First-principles data

1. bare α-Al2O3(0001), ordered monolayer of the phosphonic acid C11H25O3P (R-PO(OH)2 → RPO3H* + H*, R = undecyl, H* on a surface anion), 5.11 molecules per nm², 1 per cell: BEEF-vdW on rev-vdW-DF2 geometries (remark: this kind of calculation missed its lab check; such changes were mostly too negative; protons moved, so the layer isn't quite the equation's product; includes a rearrangement of the surface) change in work function after coating, taken as the vacuum-level step with band bending neglected 0.01 eV
2. bare Mo(110) surface, ordered monolayer of the phosphonic acid C10H6F17O3P (R-PO(OH)2 → RPO3* + H2, R = 1H,1H,2H,2H-perfluorodecyl), coverage 2.38 molecules nm⁻², 1 per surface cell: BEEF-vdW on rev-vdW-DF2 geometries (remark: this kind of calculation missed its lab check; such changes were mostly too negative) work function difference (coated minus uncoated) -0.34 eV
3. bare Cu(111) surface, ordered monolayer of the phosphonic acid C12H27O3P (R-PO(OH)2 → RPO3H* + ½ H2, R = dodecyl), coverage 4.55 molecules nm⁻², 1 per surface cell: BEEF-vdW on rev-vdW-DF2 geometries (remark: this kind of calculation missed its lab check; such changes were mostly too negative) work function difference (coated minus uncoated) -0.87 eV
4. bare (001)-oriented monoclinic WO3 surface, ordered monolayer of the sulfonic acid C8H18O3S (R-SO3H → RSO3* + H*, R = octyl, H* on a surface anion), coverage 1.84 molecules nm⁻², 1 per surface cell: optB88-vdW on rev-vdW-DF2 geometries (remark: this kind of calculation missed its lab check; such changes were mostly too negative; protons moved, so the layer isn't quite the equation's product) change in work function after coating, taken as the vacuum-level step with band bending neglected -0.75 eV
5. bare Co(0001), ordered monolayer of the phosphonic acid C8H19O3P (R-PO(OH)2 → RPO3H* + ½ H2, R = octyl), 3.17 molecules per nm², 1 per cell: optB88-vdW on rev-vdW-DF2 geometries (remark: this kind of calculation missed its lab check; such changes were mostly too negative; noisy by about 0.05 eV) work function difference (coated minus uncoated) -1.04 eV
6. bare anatase TiO2(101) slab, ordered monolayer of the thiol C4H10S (R-SH → RS* + H*, R = butyl, H* on a surface anion), coverage 3.45 molecules nm⁻², 2 per surface cell: r2SCAN+rVV10 on rev-vdW-DF2 geometries (remark: this kind of calculation missed its lab check; such changes were mostly too negative; protons moved, so the layer isn't quite the equation's product) change in work function after coating, taken as the vacuum-level step with band bending neglected -1.15 eV
7. bare Rh(111), ordered monolayer of the phosphonic acid C12H27O3P (R-PO(OH)2 → RPO3H* + ½ H2, R = dodecyl), 4.02 molecules per nm², 1 per cell: rev-vdW-DF2 (remark: this kind of calculation missed its lab check; such changes were mostly too negative) work function difference (coated minus uncoated) -1.88 eV
8. pristine GaN(10-10), ordered monolayer of the thiol C12H26S (R-SH → RS* + H*, R = dodecyl, H* on a surface anion), coverage 2.43 molecules nm⁻², 2 per surface cell: BEEF-vdW on rev-vdW-DF2 geometries (remark: this kind of calculation missed its lab check; such changes were mostly too negative) change in work function after coating, taken as the vacuum-level step with band bending neglected -0.27 eV
9. bare W(110) surface, ordered monolayer of the carboxylic acid C13H26O2 (R-COOH → RCOO* + ½ H2, R = dodecyl), coverage 4.72 molecules nm⁻², 1 per surface cell: rev-vdW-DF2 (remark: this kind of calculation missed its lab check; such changes were mostly too negative) work function difference (coated minus uncoated) -2.21 eV
10. pristine Cu2O(111), ordered monolayer of the phosphonic acid C7H9O3P (R-PO(OH)2 → RPO3H* + H*, R = benzyl, H* on a surface anion), coverage 3.23 molecules nm⁻², 1 per surface cell: r2SCAN+rVV10 on rev-vdW-DF2 geometries (remark: this kind of calculation missed its lab check; such changes were mostly too negative; a non-stoichiometric surface may be more stable; includes a rearrangement of the surface) change in work function after coating, taken as the vacuum-level step with band bending neglected -1.02 eV
11. α-cristobalite SiO2(101) surface with 4.9 single silanol groups per nm², ordered monolayer of the aminosilane C15H35NOSi (O-H* + R-SiMe2(NMe2) → O-SiMe2R* + HNMe2, R = 11-hydroxyundecyl), coverage 2.45 molecules nm⁻², 2 per surface cell: rev-vdW-DF2 (remark: this kind of calculation missed its lab check; such changes were mostly too negative) change in work function after coating, taken as the vacuum-level step with band bending neglected -0.53 eV
12. bare Au(111) surface, ordered monolayer of the carboxylic acid C5H10O2 (R-COOH → RCOO* + ½ H2, R = butyl), coverage 3.92 molecules nm⁻², 2 per surface cell: rev-vdW-DF2 (remark: this kind of calculation missed its lab check; such changes were mostly too negative; without the herringbone reconstruction) work function difference (coated minus uncoated) -0.71 eV
13. bare Ag(111) surface, ordered monolayer of the thiol C18H38S (R-SH → RS* + ½ H2, R = octadecyl), coverage 5.56 molecules nm⁻², 2 per surface cell: optB88-vdW on rev-vdW-DF2 geometries (remark: this kind of calculation missed its lab check; without the metal adatoms that real thiolates bind; such changes were mostly too negative; noisy by about 0.05 eV) work function difference (coated minus uncoated) -0.91 eV
14. bare monoclinic HfO2(-111), ordered monolayer of the thiol C6H6S (R-SH → RS* + H*, R = phenyl, H* on a surface anion), 4.58 molecules per nm², 2 per cell: r2SCAN+rVV10 on rev-vdW-DF2 geometries (remark: this kind of calculation missed its lab check; such changes were mostly too negative; protons moved, so the layer isn't quite the equation's product) change in work function after coating, taken as the vacuum-level step with band bending neglected -1.13 eV
15. bare Pt(111) surface, ordered monolayer of the thiol C8H18S (R-SH → RS* + ½ H2, R = octyl), coverage 4.28 molecules nm⁻², 2 per surface cell: rev-vdW-DF2 (remark: this kind of calculation missed its lab check; such changes were mostly too negative) work function difference (coated minus uncoated) -2.24 eV
16. bare Ru(0001), ordered monolayer of the thiol C10H5F17S (R-SH → RS* + ½ H2, R = 1H,1H,2H,2H-perfluorodecyl), 3.17 molecules per nm², 2 per cell: r2SCAN+rVV10 on rev-vdW-DF2 geometries (remark: this kind of calculation missed its lab check; such changes were mostly too negative) work function difference (coated minus uncoated) -0.39 eV
17. bare Ta(110) surface, ordered monolayer of the phosphonic acid C12H27O3P (R-PO(OH)2 → RPO3* + H2, R = dodecyl), coverage 4.35 molecules nm⁻², 1 per surface cell: BEEF-vdW on rev-vdW-DF2 geometries (remark: this kind of calculation missed its lab check; such changes were mostly too negative) work function difference (coated minus uncoated) -2.05 eV
18. bare Ir(111) surface, ordered monolayer of the thiol C12H26S (R-SH → RS* + ½ H2, R = dodecyl), coverage 3.93 molecules nm⁻², 1 per surface cell: rev-vdW-DF2 (remark: this kind of calculation missed its lab check; such changes were mostly too negative) work function difference (coated minus uncoated) -1.98 eV
19. H-passivated Si(100)-2×1 surface with H–Si–Si–H dimers, ordered monolayer of the alkyne C6H10 (Si-H* + R-C≡CH → Si-CH=CHR*, R = butyl), coverage 3.38 molecules nm⁻², 2 per surface cell: optB88-vdW on rev-vdW-DF2 geometries (remark: this kind of calculation missed its lab check; such changes were mostly too negative) change in work function after coating, taken as the vacuum-level step with band bending neglected -0.88 eV